{"compound": "tetragonal Mo2B", "space_group": "I4/mcm", "system": "r2SCAN structure", "method": "LAK + Boltzmann transport with a constant mean free path", "remark": "not checked against measurements; the lattice has imaginary phonons at 295 K in one or more functionals", "transverse orbital magnetoresistance Δρ/ρ (averaged over three axes, with field times mean free path at 100 T nm) [%]": 2.2, "transverse orbital magnetoresistance Δρ/ρ (averaged over three axes, with field times mean free path at 1000 T nm) [%]": 48, "longitudinal orbital magnetoresistance Δρ/ρ (averaged over three axes, with field times mean free path at 100 T nm) [%]": 1.0, "longitudinal orbital magnetoresistance Δρ/ρ (averaged over three axes, with field times mean free path at 1000 T nm) [%]": 16}
{"compound": "YPdGa2", "space_group": "Cmcm", "system": "r2SCAN-relaxed structure, a < c < b", "method": "PBEsol + Boltzmann transport with a constant mean free path", "remark": "not checked against measurements", "transverse orbital magnetoresistance Δρ/ρ (averaged over three axes, with field times mean free path at 100 T nm) [%]": 0.86, "transverse orbital magnetoresistance Δρ/ρ (averaged over three axes, with field times mean free path at 1000 T nm) [%]": 27, "longitudinal orbital magnetoresistance Δρ/ρ (averaged over three axes, with field times mean free path at 100 T nm) [%]": 0.34, "longitudinal orbital magnetoresistance Δρ/ρ (averaged over three axes, with field times mean free path at 1000 T nm) [%]": 10}
{"compound": "AlTi4N3", "space_group": "P63/mmc", "system": "r2SCAN-relaxed structure", "method": "HSE06 + Boltzmann transport with a constant mean free path", "remark": "not checked against measurements", "transverse orbital magnetoresistance Δρ/ρ (averaged over three axes, with field times mean free path at 100 T nm) [%]": 4.9, "transverse orbital magnetoresistance Δρ/ρ (averaged over three axes, with field times mean free path at 1000 T nm) [%]": 130, "longitudinal orbital magnetoresistance Δρ/ρ (averaged over three axes, with field times mean free path at 100 T nm) [%]": 1.2, "longitudinal orbital magnetoresistance Δρ/ρ (averaged over three axes, with field times mean free path at 1000 T nm) [%]": 21}
{"compound": "Li5In4", "space_group": "P-3m1", "system": "r2SCAN-relaxed structure", "method": "LAK + Boltzmann transport with a constant mean free path", "remark": "not checked against measurements", "transverse orbital magnetoresistance Δρ/ρ (averaged over three axes, with field times mean free path at 100 T nm) [%]": 1.7, "transverse orbital magnetoresistance Δρ/ρ (averaged over three axes, with field times mean free path at 1000 T nm) [%]": 33, "longitudinal orbital magnetoresistance Δρ/ρ (averaged over three axes, with field times mean free path at 100 T nm) [%]": 0.84, "longitudinal orbital magnetoresistance Δρ/ρ (averaged over three axes, with field times mean free path at 1000 T nm) [%]": 27}